Computed values

[r2SCAN] AgHfSi in P-6m2, No. 187: bulk elastic modulus = 144 GPa
[r2SCAN] Lu2CaK7B15O30 in R32, No. 155: Pugh's ductility index (B/G) = 2.17, longitudinal speed of sound = 5.08 km/s, S-wave velocity VS = 2.71 km/s, average sound velocity = 3.03 km/s, Debye temperature TD = 379 K, minimum lattice thermal conductivity = 1.0 W/m·K
[r2SCAN] Y4CNSe2 in P2/m: real permittivity ε′ at 633 nm = 8.4, imaginary part of the dielectric constant at a wavelength of 633 nm = 3.3
[r²SCAN+rVV10] Mn3MgTe4 in P-4m2, No. 115: effective mass of holes in the a–b plane = 3.6 m0, hole mass parallel to the c-axis = 3.2 m0
[r2SCAN] Ga4InIr5 in P4/mmm, No. 123: electron occupation of the 4s subshell per gallium atom = 1.0, Ga 4s-band center vs. EF (occupied states) = -8.57 eV, electron occupation of the 4p subshell per gallium atom = 2.2, Ga 4p-band center vs. EF (occupied states) = -5.39 eV
[r2SCAN] Mg2PuCe6 in C2/m, No. 12: Ce–Pu nearest-neighbor distance = 2.45 Å, Mg–Mg nearest-neighbor distance = 3.23 Å
[r²SCAN+rVV10] Ba3NCl3 in C2/m, No. 12: me* = 0.48 m0
[r2SCAN] LaPt2ZnGa in I-4m2: total DOS at the Fermi energy calculated with SOC = 0.53 per eV per atom